[HISS] trigonal NiSiP2 (P3m1): DOS within ~0.4 eV of EF = 0.220 states/eV per atom
[PBEsol] trigonal RaCd2Sb2 (P-3m1): DOS within ~0.4 eV of EF = 0.066 states/eV per atom
[r2SCAN] hexagonal Hf2GaN (P63/mmc), neutral gallium self-interstitial, simulation box of 32 atoms: DOS within ~0.4 eV of EF = 0.306 states/eV per atom
[HISS] tetragonal BaZn3Al4 (P4/mmm), germanium-for-aluminum substitution, 1 of 16 replaced: DOS within ~0.4 eV of EF = 0.267 states/eV per atom